Simulation summary

Formula & Space group & Theory & Result \\
\hline
Fe2Pd8In & C2/m & r2SCAN with spin–orbit coupling & anisotropy constant K 0.69 MJ/m³; magnetocrystalline anisotropy energy 0.35 meV per magnetic atom; anisotropy field B$_a$ 2.9 T; hardness parameter κ 1.59; upper limit of the energy product 68 kJ/m³; spin-only saturation magnetization μ₀M_s 0.59 T \\
MnAgS$_2$ & P$\bar{1}$ & r2SCAN with spin–orbit coupling & anisotropy constant K 0.73 MJ/m³; magnetocrystalline anisotropy energy 0.34 meV per magnetic atom \\